At the HSE06 level, Au substituting for P in CuPN2 (space group I-42d) (1 in 8) (remark: doubtful: it includes the strain energy of another functional's geometry) shows an energy of substitution of 9.02 eV.
At the PET-OMAD-S (machine-learned potential) level, Al substituting for In in BaCu2InS4 (space group I-42m) (1 in 4) shows an energy of substitution of -1.33 eV.